formula	symmetry	system	method	result
intermetallic Ag₃Ga	Pm3̄m	-	PBEsol+SOC	lowest optical-branch frequency at the BZ center (negative for an imaginary mode) 92.15 cm^-1
ScZrAl	I4mm	-	r2SCAN meta-GGA	lowest optical-branch frequency at the BZ center (negative for an imaginary mode) 177.7 cm^-1
barium magnesium oxide Ba₃MgO	Pm3̄m	(001) plane strained biaxially by +1%	DFT (PBEsol)	lowest optical-branch frequency at the BZ center (negative for an imaginary mode) 27.91 cm^-1
MgTa2O6	P42/mnm	-1.6% uniaxial strain along [110]	DFT (PBEsol)	lowest optical-branch frequency at the BZ center (negative for an imaginary mode) 15.21 cm^-1
potassium silver fluoride KAgF₂	P6₃/mmc	(112̄0) plane strained biaxially by +1.5%	r²SCAN+D3(BJ)	lowest optical-branch frequency at the BZ center (negative for an imaginary mode) 34.43 cm^-1; mean clamped-ion dielectric constant 2.567; n_∞ (orientational average) 1.602
Ni4BC	P4/mmm	on the lattice of Ag4BC	r2SCAN meta-GGA	lowest optical-branch frequency at the BZ center (negative for an imaginary mode) -295.5 cm^-1
As1 Bi2 Sb5 Ti4	Amm2	(010) plane strained biaxially by +1.2%	PET-OMat-S (machine-learned potential)	lowest optical-branch frequency at the BZ center (negative for an imaginary mode) 59.89 cm^-1
intermetallic Cs₄BaSr₃Bi₄	I4̄2m	under biaxial strain of +1.6% in the (001) plane, other dimensions fixed	r2SCAN meta-GGA	lowest optical-branch frequency at the BZ center (negative for an imaginary mode) 22.55 cm^-1
NbPd	Pmma	-	HSE06 hybrid DFT	lowest optical-branch frequency at the BZ center (negative for an imaginary mode) 45.31 cm^-1
intermetallic Ta₅Nb	P4/mmm	-	r2SCAN meta-GGA	lowest optical-branch frequency at the BZ center (negative for an imaginary mode) 58.39 cm^-1
GaAlB2As4	Cm	-	PET-MAD-S 1.6 (machine-learned potential)	lowest optical-branch frequency at the BZ center (negative for an imaginary mode) 86.03 cm^-1
intermetallic ScCu₄Ga	F4̄3m	-	DFT (PBEsol)	lowest optical-branch frequency at the BZ center (negative for an imaginary mode) 82.14 cm^-1
Ni3C	R-3c	+1% biaxial strain in the (10-10) plane	r2SCAN meta-GGA	lowest optical-branch frequency at the BZ center (negative for an imaginary mode) 131.6 cm^-1
beta-Si₃N₄	-	+1.12% shear, axes [0001] and [112̄0]	r2SCAN meta-GGA	lowest optical-branch frequency at the BZ center (negative for an imaginary mode) 185.0 cm^-1
S2 Se4 Zr3	R3	pressure: 1.5 GPa	HSE06+D3	lowest optical-branch frequency at the BZ center (negative for an imaginary mode) 68.59 cm^-1
In6NP4As	P3m1	at 1 GPa	GFN1-xTB (tight binding)	lowest optical-branch frequency at the BZ center (negative for an imaginary mode) 11.92 cm^-1
ordered Mg₀.₅Zn₀.₅Zr	P4/mmm	-	PET-MAD-S 1.6 (machine-learned potential)	lowest optical-branch frequency at the BZ center (negative for an imaginary mode) 108.8 cm^-1
strontium gold arsenide Sr₂AuAs	R3m	-	vdW-DF3-opt1	lowest optical-branch frequency at the BZ center (negative for an imaginary mode) 58.16 cm^-1
intermetallic MoNi₃	P6₃/mmc	-	DFT (PBEsol)	lowest optical-branch frequency at the BZ center (negative for an imaginary mode) 130.8 cm^-1; e-ph resistivity at 300 K (I ∥ ab) 22.43 μΩ-cm; ρ_ph(300 K) along c 86.17 μΩ-cm; total EPC strength λ 0.418; 300 K electron mean free path 4.339 nm
CuAgZnGeS4	I-4	+2.25% shear strain between [110] and [001]	PET-OMAD-S (machine-learned potential)	lowest optical-branch frequency at the BZ center (negative for an imaginary mode) 59.77 cm^-1
r-BN	R3m	at 1.5 GPa	rev-vdW-DF2	lowest optical-branch frequency at the BZ center (negative for an imaginary mode) 732.2 cm^-1
indium gallium phosphide InGa₂P₃	Cmc2₁	(100) plane strained biaxially by +1.2%	DFT (PBEsol)	lowest optical-branch frequency at the BZ center (negative for an imaginary mode) 52.35 cm^-1
As2 Mg4 O1	I4/mmm	-	r2SCAN meta-GGA	lowest optical-branch frequency at the BZ center (negative for an imaginary mode) 125.2 cm^-1
zirconium tungsten cobalt silicide ZrWCoSi₂	I4̄m2	(110) plane strained biaxially by -1.5%	DFT (PBEsol)	lowest optical-branch frequency at the BZ center (negative for an imaginary mode) 96.12 cm^-1